Calculated properties

- glassy CaMgSi2O6, one Ar atom, guest in the most stable position of one cell, its centre 2.84 Å from the nearest atom of the empty glass, nearest guest–host pair Ar–O at 2.93 Å: PBE0-D3(BJ) on r2SCAN+rVV10 geometries (remark: not checked against measurements; a learned potential made the glass) insertion energy (from the gas phase, negative when bound) -0.13 eV
- cubic HfC (Fm-3m), F at an interstitial site (F_i), lowest-energy site, F kicks out C and occupies its site, F coordinated by 6 Hf and 1 C, host C displaced off-lattice, F referenced to HF with H2 as by-product: RPBE on rescaled r2SCAN geometries (remark: not checked against measurements) E_sol (no ZPE) 3.30 eV, energy of solution corrected for zero-point vibrations using r2SCAN frequencies 3.25 eV
- hexagonal VN (P-6m2), Mo dopant on a vanadium site (Mo_V): PBEsol on r2SCAN geometries (remark: not checked against measurements) defect formation energy of dissolved Mo, chemical potentials fixed by bulk Mo and bulk V 1.19 eV
- orthorhombic IrSi (Pnma), Sn dopant on a Si site (Sn_Si), chemical potentials bounded by the elemental phases or spontaneous vacancy formation, competing compounds not considered: PBEsol on r2SCAN geometries (remark: not checked against measurements) solution energy of Sn under Ir-rich conditions, relative to bulk Sn 0.05 eV, solution energy of Sn under Si-rich conditions, relative to bulk Sn 1.51 eV